DFT results

| Crystal | Space group | System | measured | Method | Remark | Result |
|---|---|---|---|---|---|---|
| Sr2P7Br | P213 | - | - | r2SCAN | - | volume per atom 24 Å³ per atom |
| ZnBeGe2As4 | Pc, no. 7 | (110) slab | - | r2SCAN | - | γ_surf 0.8 J/m^2 |
| Ti2GaCO2 | R-3m, no. 166 | - | - | r2SCAN | - | formation energy from the elements -1.9 eV/atom |
| MnP-type NiSi | Pnma | dilute Sb solute | - | r2SCAN | - | enthalpy of solution of Sb 1.35 eV; E_sol(Sb) at the solubility limit 1.35 eV; Sb impurity relaxation volume Ω_rel 10.0 Å^3; ΔH_sol(saturation) − ΔH_sol(elemental reference) 0.00 eV |
| Si4O7S2 | C2, no. 5 | (001) slab | - | r2SCAN | may be polar | γ_surf 0.8 J/m^2 |
| Ga15V48BC16 | Fmm2, no. 42 | - | - | r2SCAN | - | formation energy from the elements -0.5 eV/atom |
| Sn2ZnSe5 | P-1, no. 2 | - | - | r2SCAN+rVV10 | - | formation energy from the elements -0.5 eV/atom |
| Cu2Li2Rb2SeS2 | I-4m2, no. 119 | - | - | rev-vdW-DF2 | - | density ρ 4.13 g cm⁻³; energy above the convex hull of competing phases 104 meV atom⁻¹ |
| GeS | P21/c, no. 14 | - | GeS (Pnma): formation enthalpy = -69 kJ/mol (298 K) | r2SCAN+rVV10 | - | formation energy from the elements -0.3 eV/atom |
| BaSrTh2Sc4Pt2Ge2N2 | Pmma | - | - | r2SCAN | - | density ρ 7.62 g cm⁻³; energy above the convex hull of competing phases 104 meV atom⁻¹; cohesive energy 5.54 eV/atom; electronic density of states at the Fermi level N(EF) 0.57 per eV per atom |
| Sr3Nb2O7 | Cmcm | (100) surface, slab: large | - | RPBE | - | ΔE_H (RPBE) -0.33 eV |
| Re4VC3 | P-6m2, no. 187 | - | - | r2SCAN | - | formation energy from the elements -0.2 eV/atom |
| CdSb2O6 | P-31m | - | - | r2SCAN | - | ionisation energy of a hydrogen-like donor 44.85 meV; hydrogenic donor radius 16.0 angstrom; static dielectric constant for point-charge screening 10.1 |
| Ba2OTe | P4/nmm, no. 129 | (001) slab | - | r2SCAN | - | semilocal ionization energy 4.18 eV; E_vac − E_CBM (semilocal DFT) 1.98 eV |
| AgCa2N | Cmcm, no. 63 | - | - | r2SCAN | - | formation energy from the elements -0.7 eV/atom |
| TiAlYCaO6 | Pc, no. 7 | - | - | r2SCAN | - | total magnetic moment per atom 0.0 Bohr magnetons per atom |
| Nb7Ba2O8Cl2 | I4/mmm, no. 139 | - | - | r2SCAN | - | shear modulus μ 67 GPa; Young's modulus 167 GPa |
| K2Ti2S5 | C2/c | - | - | r2SCANh | - | formation energy from the elements -1.6 eV/atom |
| WTaN2 | P-6m2, no. 187 | - | - | r2SCAN | - | formation energy from the elements -0.7 eV/atom |
| LaAl4 | I4/mmm | compare: mixture | - | BEEF-vdW against the same mixture relaxed again | - | ΔE vs. competing-phase mixture (BEEF-vdW) 13 meV atom⁻¹ |
| TiHf2O6 | Pbcn, no. 60 | - | - | r2SCAN+U | - | total magnetic moment per atom 0.0 Bohr magnetons per atom |
| VRe4B3 | I4/mcm | - | - | r2SCAN | - | total magnetic moment per atom 0.0 Bohr magnetons per atom |
| BaB2C5H2 | C2/m, no. 12 | - | - | r2SCAN | - | volume per atom 14 Å³ per atom |
| Ga4Co2Fe | I4/mmm, no. 139 | (101) slab | - | r2SCAN | - | γ_surf 1.4 J/m^2 |
| Ta2TeSe2 | P21/m | (10-1) surface | - | r2SCAN | - | γ_surf 0.2 J/m^2 |
| Ta2Sc4C5 | C2/m, no. 12 | - | - | r2SCAN | the magnetic order is undecided | largest atomic magnetic moment 0.03 μB; magnetisation μ0M 0.06 T; magnitude of the spin polarisation P at the Fermi energy 42 % |
| ordered Hg0.125Cd0.875Te | F-43m, no. 216 | - | - | derived from a search for surface states (r2SCAN+rVV10) | - | surface-to-bulk band gap ratio (semilocal DFT) 100 % |
| Nb7GaO12 | R3, no. 146 | - | - | r2SCAN | - | total magnetic moment per atom 0.0 Bohr magnetons per atom |
| ScLaGe | P4/nmm, no. 129 | - | - | r2SCAN | - | total magnetic moment per atom 0.6 Bohr magnetons per atom |
| ZrSF2 | Pmma | - | - | DD-r2SCANH with spin-orbit coupling | - | energy by which the lowest direct gap exceeds the band gap with the DD-r2SCANH functional 0.00 eV |
| InMg6LiS8 | Fm-3m, no. 225 | - | - | r2SCAN | - | shear modulus μ 52 GPa; Young's modulus 127 GPa |
| SrKPO4 | Pnma, no. 62 | - | - | r2SCAN | - | calculated bandgap 6.1 eV |